Simulation summary

sapphire (Al2O3), F-for-O substitution, charge -1, F relaxed off the site, like an interstitial beside a vacancy, no free-carrier scattering, averaged over directions; HSE06 (partly with r2SCAN force constants) + T-matrix and Boltzmann transport (remark: the same calculation in r2SCAN missed its lab check on dopants that give free carriers; the defect's scattering is probably a little low); threshold defect concentration (10% decrease in lattice thermal conductivity κ_lat, 300 K): 1.8e+19 cm^-3; threshold defect concentration (50% decrease in lattice thermal conductivity κ_lat, 300 K): 2.5e+20 cm^-3
3C-SiC, Ti-for-Si substitution, neutral; PBEsol (partly with r2SCAN force constants) + T-matrix and Boltzmann transport (remark: the same calculation in r2SCAN missed its lab check; may not be converged in the phonon mesh; from a small supercell, whose images affect the defect strongly); threshold defect concentration (10% decrease in lattice thermal conductivity κ_lat, 300 K): 6.6e+18 cm^-3; threshold defect concentration (50% decrease in lattice thermal conductivity κ_lat, 300 K): 1.3e+20 cm^-3
zincblende GaAs, Mn-for-Ga substitution, charge -1, 5 unpaired electrons, no free-carrier scattering; HSE06 (partly with r2SCAN force constants) + T-matrix and Boltzmann transport (remark: the same calculation in r2SCAN missed its lab check on dopants that give free carriers; the defect's scattering is probably a little low; leaves out scattering by the defect's spin or reorientation); threshold defect concentration (10% decrease in lattice thermal conductivity κ_lat, 300 K): 2.1e+19 cm^-3; threshold defect concentration (50% decrease in lattice thermal conductivity κ_lat, 300 K): 3.6e+20 cm^-3
wurtzite AlN [P63mc], La on Al's site, neutral, averaged over directions; HSE06 (partly with r2SCAN force constants) + T-matrix and Boltzmann transport (remark: the same calculation in r2SCAN missed its lab check; from a small supercell, whose images affect the defect strongly); threshold defect concentration (10% decrease in lattice thermal conductivity κ_lat, 300 K): 1.5e+18 cm^-3; threshold defect concentration (50% decrease in lattice thermal conductivity κ_lat, 300 K): 3.5e+19 cm^-3
cubic BAs, Fe-for-B substitution, neutral, 1 unpaired electron; PBEsol (partly with r2SCAN force constants) + T-matrix and Boltzmann transport (remark: the same calculation in r2SCAN missed its lab check; leaves out scattering by the defect's spin or reorientation; rough, as its spin state depends on the k-points); threshold defect concentration (10% decrease in lattice thermal conductivity κ_lat, 300 K): 4.2e+17 cm^-3; threshold defect concentration (50% decrease in lattice thermal conductivity κ_lat, 300 K): 4.5e+18 cm^-3
BN [F-43m], Si on N's site, charge +2, 3 unpaired electrons, no free-carrier scattering; PBEsol (partly with r2SCAN force constants) + T-matrix and Boltzmann transport (remark: the same calculation in r2SCAN missed its lab check on dopants that give free carriers; the defect's scattering is probably a little low; leaves out scattering by the defect's spin or reorientation; from a small supercell, whose images affect the defect strongly); threshold defect concentration (10% decrease in lattice thermal conductivity κ_lat, 300 K): 4.7e+18 cm^-3; threshold defect concentration (50% decrease in lattice thermal conductivity κ_lat, 300 K): 9e+19 cm^-3
B3 AlP, Si-for-P substitution, charge -1, no free-carrier scattering; PBEsol (partly with r2SCAN force constants) + T-matrix and Boltzmann transport (remark: the same calculation in r2SCAN missed its lab check on dopants that give free carriers; the defect's scattering is probably a little low; the change in the bonds probably reaches beyond the atoms calculated); threshold defect concentration (10% decrease in lattice thermal conductivity κ_lat, 300 K): 7.4e+19 cm^-3
zincblende BP [F-43m, No. 216], Y-for-B substitution, neutral, Y relaxed off the site; r2SCAN + T-matrix and Boltzmann transport (remark: this method missed its lab check; may not be converged in the phonon mesh); threshold defect concentration (10% decrease in lattice thermal conductivity κ_lat, 300 K): 1.2e+18 cm^-3; threshold defect concentration (50% decrease in lattice thermal conductivity κ_lat, 300 K): 2e+19 cm^-3
diamond (C), Y on a lattice site, charge -1, no free-carrier scattering; HSE06 (partly with r2SCAN force constants) + T-matrix and Boltzmann transport (remark: the same calculation in r2SCAN missed its lab check on dopants that give free carriers; from a small supercell, whose images affect the defect strongly); threshold defect concentration (10% decrease in lattice thermal conductivity κ_lat, 300 K): 1e+18 cm^-3; threshold defect concentration (50% decrease in lattice thermal conductivity κ_lat, 300 K): 1.4e+19 cm^-3
GaInZnO4 [R3m, No. 160], vacant Ga lattice site, ordered model, charge -3, no free-carrier scattering, averaged over directions; HSE06 (partly with r2SCAN force constants) + T-matrix and Boltzmann transport (remark: the same calculation in r2SCAN missed its lab check on dopants that give free carriers; the defect's scattering is probably a little low; the real, disordered material conducts heat much less well; a lower structure may have been missed; this charge state may not be the stable one); threshold defect concentration (10% decrease in lattice thermal conductivity κ_lat, 300 K): 2e+19 cm^-3; threshold defect concentration (50% decrease in lattice thermal conductivity κ_lat, 300 K): 3.4e+20 cm^-3
β-Si3N4, interstitial B, charge +1, no free-carrier scattering, averaged over directions; r2SCAN + T-matrix and Boltzmann transport (remark: this method missed its lab check on dopants that give free carriers; the defect's scattering is probably a little low; this method makes the pure crystal's conductivity far too high; a defect's relative effect may be much too large); threshold defect concentration (10% decrease in lattice thermal conductivity κ_lat, 300 K): 8.1e+18 cm^-3; threshold defect concentration (50% decrease in lattice thermal conductivity κ_lat, 300 K): 1.2e+20 cm^-3
zinc-blende InP [F-43m], Au on In's site, neutral, 2 unpaired electrons; PBEsol (partly with r2SCAN force constants) + T-matrix and Boltzmann transport (remark: the same calculation in r2SCAN missed its lab check; leaves out scattering by the defect's spin or reorientation; from a small supercell, whose images affect the defect strongly; sensitive to a small gap between the defect's levels); threshold defect concentration (10% decrease in lattice thermal conductivity κ_lat, 300 K): 9e+17 cm^-3; threshold defect concentration (50% decrease in lattice thermal conductivity κ_lat, 300 K): 1.8e+19 cm^-3
zinc-blende AlAs [F-43m], Ge on As's site, charge -1, no free-carrier scattering; r2SCAN + T-matrix and Boltzmann transport (remark: this method missed its lab check on dopants that give free carriers; the defect's scattering is probably a little low; the change in the bonds probably reaches beyond the atoms calculated); threshold defect concentration (10% decrease in lattice thermal conductivity κ_lat, 300 K): 4.7e+19 cm^-3; threshold defect concentration (50% decrease in lattice thermal conductivity κ_lat, 300 K): 8.7e+20 cm^-3
monoclinic HfO2, Al-for-Hf substitution, charge -1, no free-carrier scattering, averaged over directions; r2SCAN + T-matrix and Boltzmann transport (remark: this method missed its lab check on dopants that give free carriers; the defect's scattering is probably a little low; the host's anharmonic force constants fit less well than usual); threshold defect concentration (10% decrease in lattice thermal conductivity κ_lat, 300 K): 6.3e+19 cm^-3; threshold defect concentration (50% decrease in lattice thermal conductivity κ_lat, 300 K): 9.6e+20 cm^-3
zincblende GeSi [F-43m, No. 216], interstitial H, ordered model, charge +1, no free-carrier scattering; r2SCAN + T-matrix and Boltzmann transport (remark: this method missed its lab check on dopants that give free carriers; the real, disordered material conducts heat much less well; rough, as an atom is too loosely held to be harmonic); threshold defect concentration (10% decrease in lattice thermal conductivity κ_lat, 300 K): 1.5e+19 cm^-3; threshold defect concentration (50% decrease in lattice thermal conductivity κ_lat, 300 K): 3.3e+20 cm^-3
diamond-cubic Ge [Fd-3m], As on Ge's site, charge +1, no free-carrier scattering; PBEsol (partly with r2SCAN force constants) + T-matrix and Boltzmann transport (remark: the same calculation in r2SCAN missed its lab check on dopants that give free carriers; the host's gap nearly or wholly closes in this functional); threshold defect concentration (10% decrease in lattice thermal conductivity κ_lat, 300 K): 3.3e+20 cm^-3
zincite (ZnO), Be-for-Zn substitution, neutral, averaged over directions; HSE06 (partly with r2SCAN force constants) + T-matrix and Boltzmann transport (remark: the same calculation in r2SCAN missed its lab check); threshold defect concentration (10% decrease in lattice thermal conductivity κ_lat, 300 K): 4.7e+19 cm^-3; threshold defect concentration (50% decrease in lattice thermal conductivity κ_lat, 300 K): 5.8e+20 cm^-3
diamond cubic Si, interstitial Zn, neutral; r2SCAN + T-matrix and Boltzmann transport (remark: this method missed its lab check); threshold defect concentration (10% decrease in lattice thermal conductivity κ_lat, 300 K): 3.5e+18 cm^-3; threshold defect concentration (50% decrease in lattice thermal conductivity κ_lat, 300 K): 7.9e+19 cm^-3
bixbyite In2O3 [Ia-3], Ni on In's site, S6-symmetric In site, charge +1, no free-carrier scattering; HSE06 (partly with r2SCAN force constants) + T-matrix and Boltzmann transport (remark: the same calculation in r2SCAN missed its lab check on dopants that give free carriers; the defect's scattering is probably a little low; the change in the bonds probably reaches beyond the atoms calculated); threshold defect concentration (10% decrease in lattice thermal conductivity κ_lat, 300 K): 1.7e+20 cm^-3
wurtzite BeO [P6_3mc, No. 186], Cl-for-O substitution, charge +1, no free-carrier scattering, averaged over directions; PBEsol (partly with r2SCAN force constants) + T-matrix and Boltzmann transport (remark: the same calculation in r2SCAN missed its lab check on dopants that give free carriers; the defect's scattering is probably a little low); threshold defect concentration (10% decrease in lattice thermal conductivity κ_lat, 300 K): 9.9e+18 cm^-3; threshold defect concentration (50% decrease in lattice thermal conductivity κ_lat, 300 K): 1.3e+20 cm^-3
wurtzite GaN [P63mc], interstitial Ni, charge +2, 2 unpaired electrons, no free-carrier scattering, averaged over directions; PBEsol (partly with r2SCAN force constants) + T-matrix and Boltzmann transport (remark: the same calculation in r2SCAN missed its lab check on dopants that give free carriers; the defect's scattering is probably a little low; leaves out scattering by the defect's spin or reorientation); threshold defect concentration (10% decrease in lattice thermal conductivity κ_lat, 300 K): 5.5e+18 cm^-3; threshold defect concentration (50% decrease in lattice thermal conductivity κ_lat, 300 K): 8.3e+19 cm^-3